Calculated properties

compound, space group, method, result
MgCd2Te3, Cc, ensemble Monte Carlo (on r2SCAN's valleys corrected by HSE06), drop in electron drift velocity from its peak to its value at twice the peak field 33 %; maximum of the electron velocity–field curve 1.44 10⁷ cm/s; field E at which electron v_d reaches 90% of v_max 18 kV/cm; electron drift mobility in the field direction from Monte Carlo simulation 760 cm²/(V s); ensemble-averaged electron energy at a field strength of 100 kV/cm 0.925 eV; mean electron velocity over the first 50 nm of travel (E = 100 kV/cm) 3.26 10⁷ cm/s
PbNd3Hf3SbO14, "P3121, trigonal", r2SCAN meta-GGA, modulus of elasticity in shear 91 GPa; modulus of elasticity 233 GPa